Calculated properties

DFT-HSE06 run on Sc₃Ni₂Zn (P4/mmm, tetragonal), +2.4% equibiaxial strain in (100), other strain components zero finished: density of states within about 0.2 eV of the Fermi energy = 0.538 states/eV per atom, energy relative to the unstrained structure = 11.69 meV atom⁻¹, average in-plane normal stress (+ tensile, − compressive) = 4.332 GPa
SCAN run on Nb2TiMo (F-43m) finished: density of states within about 0.2 eV of the Fermi energy = 1.478 states/eV per atom, Fermi-surface average of vF = 4.484 10⁵ m/s